First-principles data

KBrF2 (space group P63/mmc) by r²SCAN → static permittivity 5.2